Formula, Space group, Case, Functional, Result
Al5PAs4, R-3m, -, r²SCAN, mean density of states in a window of roughly ±0.2 eV centred on E_F 0.316 states/eV per atom
Ba2TiGeO6, P4/mmm, -, HSE, mean atomic volume 12 Å3/atom
V2Pd3, I4/mmm, uniaxial strain ∥ [110]: +3%, r²SCAN, mean transverse strain ε_trans -1.136 %
C6H5FN2, P-1, at a pressure of 4.5 GPa, r2SCAN+D4, mean atomic volume 8 Å3/atom